Calculated properties

Compound; System; Method; Remark; Result
amorphous InGaZnO4 with 6.9 OH per nm²; band of the bend of OH bonded to two Zn (one mode per cell) at the reacting site before the step O-H* + HfCl4 → O-HfCl3* + HCl, 1.2 nm² cell; DFT-PBEsol; "such values missed their lab check in r2SCAN+rVV10; one small patch, and a learned potential made the glass"; harmonic wavenumber 762 cm-1
bare Ir(111); "C atom (in C4H10AlO; bonded to 3 H and C; one of 2 alike) of the adsorbed product of the step AlMe2(OiPr) → AlMe(OiPr)* + Me*, coverage 0.98 per nm²"; PBEsol ΔSCF on r2SCAN+rVV10 geometries; "not checked against measurements; the product may have lower forms"; core-level C 1s binding-energy shift (relative to C bonded to 3 H and C in gaseous AlMe2(OiPr), after adding the adsorbate-free surface's work function) -0.53 eV